Compound  Case  Functional  Remark  Result
freestanding (001)-oriented tetragonal HfO2 (P42/nmc) thin film with a thickness of 6 cation layers  hkl in the 3.6 × 3.6 × 5.2 Å cell setting, O → 2 Cl substitution at a coverage of 1 per 25 Å² on each surface  r²SCAN+rVV10  not checked against measurements; the film left that phase as it relaxed, and what it became depends on the search  average cation Bader charge in cation layer 1 (counted from the surface with the higher vacuum level) 2.53 e; average cation Bader charge in cation layer 2 (counted from the surface with the higher vacuum level) 2.64 e; average cation Bader charge in cation layer 3 (counted from the surface with the higher vacuum level) 2.65 e; average cation Bader charge in cation layer 4 (counted from the surface with the higher vacuum level) 2.65 e; average cation Bader charge in cation layer 5 (counted from the surface with the higher vacuum level) 2.65 e; average cation Bader charge in cation layer 6 (counted from the surface with the higher vacuum level) 2.56 e
freestanding (110)-oriented ZrO2 thin film 8 cation layers thick, cut from the ferroelectric orthorhombic Pca2_1 phase  bare slab, polar direction along c  r²SCAN+rVV10  not checked against measurements  mean cation q_Bader (cation layer 1 from the surface, two-face average) 2.59 e; mean cation q_Bader (cation layer 2 from the surface, two-face average) 2.67 e; mean cation q_Bader (cation layer 3 from the surface, two-face average) 2.68 e; mean cation q_Bader (cation layer 4 from the surface, two-face average) 2.68 e
freestanding (101)-oriented Hf0.5Zr0.5O2 thin film 8 cation layers thick, cut from the ferroelectric orthorhombic Pca2_1 phase  polar axis c, Hf and Zr in alternate planes, with 1 × (O²⁻ added on the positive face and O²⁻ taken off on the negative face) per 37 Å² cell  r²SCAN+rVV10  not checked against measurements; it may have no barrier to the lower form; only metastable  mean Bader charge of the cations in cation layer 1 from the face the polarization points toward 2.57 e; mean Bader charge of the cations in cation layer 2 from the face the polarization points toward 2.65 e; mean Bader charge of the cations in cation layer 3 from the face the polarization points toward 2.66 e; mean Bader charge of the cations in cation layer 4 from the face the polarization points toward 2.67 e; mean Bader charge of the cations in cation layer 5 from the face the polarization points toward 2.66 e; mean Bader charge of the cations in cation layer 6 from the face the polarization points toward 2.65 e